Calculations on CoRu2Sb (P4/mmm) with DFT-PBEsol (remark: not the ground state) yield a ΔH_f of 0.2 eV per atom.

With DFT-PBEsol, we obtain for LaYScGaC (Pmmm) (1 + 1 superlattice) a density of 5.292 g/cm3, a ⟨d_NN⟩ of 2.556 Å, a unit cell dimension a of 4.482 Å, a cell parameter along the b axis of 4.887 Å, a c of 5.078 Å and a mean bond length at the Y site for 2-fold coordination of 2.444 Å.

With EAM (force field), we obtain for AgCu (R-3m) a C44 of 31.66 GPa, a highest Γ-point phonon frequency of the simulation cell of 210.3 cm-1, a polycrystalline Poisson's ratio ν (Hill average) of 0.364, a longitudinal sound speed in the polycrystalline material of 4.101 km s⁻¹, a polycrystalline shear wave velocity of 1.898 km s⁻¹ and a Θ_D (elastic) of 258.4 K.

When CaO (Fm-3m) is measured, the formation enthalpy is -634.9 kJ/mol (cubic, 298 K). Calculations on rock-salt CaO with DFT-PBEsol yield a ΔH_f of -3.1 eV per atom.

With PET-OMat-S (machine-learned potential), we obtain for Rb2Pt3Se2S2 (Fmm2) (1 + 1 superlattice) a Hill shear modulus of 4.32 GPa, an E_VRH of 12.06 GPa, a highest Γ-point phonon frequency of the simulation cell of 328.6 cm-1, a polycrystalline Poisson's ratio ν (Hill average) of 0.395, a longitudinal sound speed in the polycrystalline material of 1.958 km s⁻¹ and a polycrystalline shear wave velocity of 0.816 km s⁻¹.

With AM05, we obtain for Mo4AlRuN2 (P-6m2) (1 + 1 superlattice) (remark: doubtful: it includes the strain energy of another functional's geometry) a ΔH_f of -0.4 eV per atom.

With DFT-r2SCAN, we obtain for RhSnPb (Pba2) (2 + 2 superlattice) a mean atomic volume of 22 Å³ per atom.

Calculations on CrIrCo (P21/m) with DFT-PBEsol yield a mean atomic volume of 12 Å³ per atom.

Calculations on CsScCdS3 (Cmcm) with HSE12s yield a threshold energy for strong absorption (10 per micrometer) of 3.824 eV, a R(589 nm) of 15.81 %, an index of refraction at 589 nm of 2.320, a 589 nm extinction coefficient of 0.000, an index of refraction at 193 nm of 2.289 and a 193 nm extinction coefficient of 1.285.

Calculations on a nanosheet of SiP (two layers, parallel, P over Si) with rVV10 yield a computed bandgap energy of 1.0 eV.

With HSE06+D3, we obtain for a nanosheet of GaAlSeS (two layers, parallel, Se over S) a computed bandgap energy of 2.3 eV.

With DFT-r2SCAN, we obtain for TaW3 (Fm-3m) a ΔH_f of -0.1 eV per atom.

Calculations on NbCoSi (F-43m) with GW (G₀W₀@HSE06) yield a computed bandgap energy of 0.9 eV.

With DFT-r2SCAN, we obtain for In4HgSeTe2 (P2/m) a unit cell dimension a of 7.249 Å, a cell parameter along the b axis of 4.360 Å, a c of 7.630 Å, a density of 7.254 g/cm3, a ⟨d_NN⟩ of 2.987 Å and an angle between the a and c axes of the conventional cell of 109.3 °.

Calculations on Ti4Ni3Pt3 (C2/m) (2 + 2 superlattice) with DFT-HSE06 yield a mean atomic volume of 14 Å³ per atom.

With DFT-PBEsol, we obtain for Hf6CN (P312) a mean atomic volume of 17 Å³ per atom.